Computed values

DFT-PBEsol predicts that Ga2O3 in No. 12 (β-Ga2O3 type, a > c > b, monoclinic angle 104°, pure shear stress on the (100) plane in the [00-1] direction) (remark: not checked against measurements) has an engineering shear strain at peak shear stress of 21.9 %. HSE06 + Boltzmann transport with a constant relaxation time gives CaGa2 in P63/mmc (r2SCAN structure) (remark: the same calculation in r2SCAN missed its lab check on Hall coefficients for a constant mean free path; the mean Hall coefficient's sign depends on the scattering that is assumed) a low-field ordinary Hall constant at 295 K for a field applied along the a direction (positive if hole-like) of 52.3 ×10⁻¹⁰ m³/C, an ordinary weak-field Hall coefficient at 295 K with the field along the c axis (negative for electron-like carriers) of 21.8 ×10⁻¹⁰ m³/C and a directionally averaged low-field Hall coefficient R_0 at T = 295 K of 42.1 ×10⁻¹⁰ m³/C. DFT-r2SCAN gives the P-Sn pair (P_Si–Sn_Si) in alpha-quartz O2Si (charge state +1) (remark: such values missed their lab check) a Si 2p binding energy shift relative to defect-free bulk in the initial-state approximation (single atom 4.6 Å from the defect centre) of 0.56 eV and an O 1s binding energy shift relative to defect-free bulk in the initial-state approximation (single atom 5.0 Å from the defect centre) of 0.74 eV. RPBE//rev-vdW-DF2 predicts that cyclo[C(CHCH2)CH(O)CHCHCHCH]* → cyclo[C(CHCH)CH(O)CHCHCHCH]* + H* on Ru(10-15) has a forward activation barrier from the adsorbed reactant of 1.15 eV. r2SCAN-D4//ωB97X-D3(BJ) gives the gas-phase dissociative electron attachment e⁻ + ZnMe(OPh) → ZnMe + OPh⁻ (remark: not checked against measurements) a 0 K thermochemical threshold energy of 0.88 eV. DFT-r2SCAN gives a freestanding 1.24 nm (110) film of RuSi in No. 221 (d = 6 ML, current parallel to [001], T = 300 K) (remark: not checked against measurements) a ballistic Landauer conductance per width of 11.8 G₀/nm, a ballistic conductance normalised to cross-sectional area of 0.737 ×10¹⁵ S/m², a ballistic conductance per unit area normalised by its bulk value of 1.70 and a fraction of bulk conductivity at the same constant scattering time of 1.26. DFT-r2SCAN gives an In atom (bonded to 5 O; 3.81 Å from the defect) at an O vacancy holding one H (charge -1; as H on metal; the missing O was bonded to 1 In, 1 Ga and 1 Zn; nearest metals In at 1.5 Å, Ga at 1.6 Å, Ga at 2.6 Å, Ga at 3.5 Å and Ga at 3.6 Å) in amorphous InGaZnO4 (a-InGaZnO4) (remark: such values missed their lab check, which had only other elements; a learned potential made the glass; the structure isn't a minimum in HSE06; metals trap two of the electrons, and in HSE06 such forms are almost never as stable as charge +1) a C_Q(¹¹⁵In) of 272 MHz and an electric-field-gradient (EFG) asymmetry η of 0.41. HSE06 ΔSCF on r2SCAN geometries predicts that an O atom (neighbours Ga at 1.86 Å (which has 4 O), Ga at 1.95 Å (5 O), Ga at 1.99 Å (3 O); 2.07 Å from the defect) at an O vacancy holding two H (charge 0; as two H on metals; the missing O was bonded to 3 Ga; nearest metals Ga at 1.6 Å, Ga at 2.2 Å, Ga at 3.1 Å, Zn at 3.2 Å and Ga at 3.3 Å) in a-GaZnO (Ga:Zn = 2:1) (remark: not checked against measurements; a learned potential made the glass) has an O 1s core-level binding energy shift relative to the O average in the defect-free film of 0.50 eV. r2SCAN + transition-state theory with a kT/h prefactor gives a regular O site near the a-Al2O3/bixbyite In2O3(001) interface (5.1 Å into the amorphous Al2O3 from interface 2, total charge +1, reaction: O-H → H on another O, sought towards the channel's middle) (remark: one path at one site in one model; the reactants have a lower arrangement; not checked against measurements) a log10 k_f (k_f in s⁻¹, ZPE-corrected) at 125 °C of 8.4 and a log10 k_f (k_f in s⁻¹, ZPE-corrected) at 400 °C of 10.5. ωB97M-V//ωB97X-D3(BJ) gives the gas-phase dissociative ionization e⁻ + TaCl5(PMe3) → TaCl4(PMe3)⁺ + Cl + 2 e⁻ (remark: not checked against measurements) a 0 K thermochemical threshold energy of 10.18 eV. rev-vdW-DF2 predicts that a substitutional Sn impurity at a lattice site 4.4 Å beneath the (110) surface of Mo (remark: this method missed its lab check on pure metals) has an impurity formation energy E_form for Sn in place of Mo, relative to the elemental solids α-Sn and Mo of 0.66 eV. PBEsol on r2SCAN+rVV10 geometries predicts that tetragonal-phase (P4mm) PbTiO3(001) with SrO-terminated SrRuO3(001) top and bottom contacts shorted together (17 cation planes thick, ending in TiO2, cubic perovskite SrRuO3 strained to fit the film, abrupt single-domain model, with Zr in place of all the outermost cations at its top interface, polarized away from the top interface) (remark: the same calculation in HSE06 missed its lab check; sensitive to spin; carriers spilled into the film in r2SCAN+rVV10, so barriers and fields reflect a pinned band edge, not the interface) has an n-type Schottky barrier with polarisation pointing away from the interface of 0.73 eV, an n-type Schottky barrier with polarisation pointing towards the interface of -0.33 eV, a depth of the valence-band maximum below the electrode Fermi level (P away from the interface) of 0.90 eV and a hole barrier Φ_h at the interface with positive bound polarization charge of 1.96 eV.